First-principles data

When Pb2Zn2Se3Te (space group R3m) is calculated with PET-OMAD-S (machine-learned potential) (remark: without LO-TO splitting), the highest Γ-point phonon frequency is 204 cm⁻¹.

When Ga2 Nb1 Rh3 (space group P4/mmm) is calculated with r2SCAN, the theoretical density is 10.54 g/cm3, the average nearest-neighbor distance is 2.612 Å, the lattice constant a is 2.912 Å, the unit-cell parameter c is 10.05 Å and the average Nb-site bond length (12 nearest neighbors) is 2.843 Å.

We ran PBEsol on Ca2AgSn (space group P4/mmm) and found that its product of resistivity and electron mean free path in the ab plane is 11.33 10⁻¹⁶ Ω m², its product of resistivity and electron mean free path along the c direction is 34.05 10⁻¹⁶ Ω m², its ν_VRH is 0.264, its longitudinal wave velocity of the polycrystalline aggregate is 3.892 km s⁻¹, its S-wave velocity of the polycrystalline material is 2.204 km s⁻¹ and its θD^el is 247.8 K.

When Br1 I3 N4 Th4 (space group I4mm) is calculated with PBEsol, the me* is 0.73 m_0.

When Ge1 Mg1 O3 S1 Zn2 (space group Pmm2) is calculated with LDA (remark: doubtful), the me* is 0.62 m_0.

When As4 Ge1 Hg2 Si1 (space group I-4) (-2% uniaxial strain parallel to [001]) is calculated with r2SCAN, the volume is 25 A^3/atom.

When In1 Lu1 O1 Se2 (space group P4/nmm) (using the LaInOSe2 cell parameters) is calculated with PBEsol, the average nearest-neighbor distance is 2.471 Å and the average Lu-site bond length (4 nearest neighbors) is 2.268 Å.

We ran AM05 on HfZr3P2 (space group I4mm) and found that its volume is 18 A^3/atom.

We ran PET-OMat-S (machine-learned potential) on ordered Al0.5In0.5N (space group P-4m2) (+1% uniaxial strain parallel to [100]) and found that its volume is 13 A^3/atom.

When Au8 Hf1 Sc1 Zn2 (space group P-1) is calculated with optB88-vdW (remark: doubtful: it includes the strain energy of another functional's geometry), the heat of formation is -0.5 eV/atom.

We ran GAM on La4 P3 Se1 (space group I4/mmm) (using the Y4P3Se cell parameters) and found that its D(E) averaged from about 0.2 eV below to about 0.2 eV above EF is 0.269 states/eV per atom.

We ran HSE06 on Cr4Ga (space group I4/m) and found that its heat of formation is 0.8 eV/atom.

We ran r2SCAN on Cu2 In1 O2 Sc1 Te2 (space group P4mm) (P = 15 GPa) and found that its volume strain εV is -14.22 %.

When As1 Bi2 Ga4 In2 P3 (space group C2) is calculated with PET-OMAD-S (machine-learned potential), the heat of formation is -0.1 eV/atom.

When Ca2 Hf1 Sb4 Zr1 (space group P2/m) is calculated with r2SCAN, the heat of formation is -1.0 eV/atom.

We ran r2SCAN on Cl3 H4 N1 Pb1 (space group R3) (P = 12 GPa) and found that its theoretical energy gap is 3.6 eV.